{"formula": "Sn2Al2PdIrY3", "sg": "No. 38", "xc": "DFT (r2SCAN)", "average Bader charge of Y [e]": 1.64, "average Bader charge of Ir [e]": -3.20, "average Bader charge of Pd [e]": -1.05, "average Bader charge of Al [e]": 1.35, "average Bader charge of Sn [e]": -1.69}
{"formula": "Co3La8", "sg": "No. 148", "xc": "DFT (r2SCAN)", "average Bader charge of La [e]": 0.66, "average Bader charge of Co [e]": -1.75}
{"formula": "Nb3TaC4", "sg": "No. 65", "xc": "DFT (r2SCAN)", "Vzz(Ta) [×10²¹ V/m²]": 0.45, "(Vxx − Vyy)/Vzz at the Ta site": 0.02, "modulus of the tantalum nuclear quadrupole coupling e²Qq/h [MHz]": 34.8, "maximum tantalum nuclear quadrupole resonance (NQR) frequency [MHz]": 7.46}
{"formula": "C13H20Cl2N2Ru", "sg": "No. 9", "xc": "r2SCAN+rVV10", "first-neighbor distance r(Ru–Cl) [Å]": 2.40}
{"formula": "ZnPd5Sb", "sg": "No. 123", "xc": "DFT (r2SCAN)", "Vzz(Zn) [×10²¹ V/m²]": -0.42, "(Vxx − Vyy)/Vzz at the Zn site": 0.00, "modulus of the zinc nuclear quadrupole coupling e²Qq/h [MHz]": 1.23, "maximum zinc nuclear quadrupole resonance (NQR) frequency [MHz]": 0.370, "Vzz(Sb) [×10²¹ V/m²]": -6.13, "(Vxx − Vyy)/Vzz at the Sb site": 0.00}
{"formula": "Ag2MgSb", "sg": "No. 123", "xc": "DFT (r2SCAN)", "average Bader charge of Mg [e]": 1.60, "average Bader charge of Ag [e]": -0.35, "average Bader charge of Sb [e]": -0.90}
{"formula": "ReCa3Na3O8", "sg": "No. 166", "xc": "DFT (r2SCAN)", "ΔE_hull [meV/atom]": 47, "cohesive energy per atom [eV/atom]": 5.07, "density ρ [g cm⁻³]": 3.98, "formation energy per atom including spin-orbit coupling [eV/atom]": -2.413}
{"formula": "AuRhBa5", "sg": "No. 15", "xc": "DFT (r2SCAN)", "Vzz(Rh) [×10²¹ V/m²]": -7.96, "(Vxx − Vyy)/Vzz at the Rh site": 0.44}